Simulation summary

Task: estimate the PBEsol with a finer k-mesh on r2SCAN+rVV10 geometries result for a shorted capacitor of polar (Pca21) Hf0.5Zr0.5O2 (001) between W(110) electrodes (8 cation planes thick, ordered alloy, bcc W strained to fit the film, abrupt single-domain model, polarization counted from cubic fluorite, polarized from bottom to top, with one added O atom between cation planes 6 and 7 from the bottom, one per 79 Å², neutral cell) (remark: not checked against measurements; the added atom left the layer that it was put in).
Answer: uncorrected formation energy of the extra O referenced to O₂ at 0 K -2.41 eV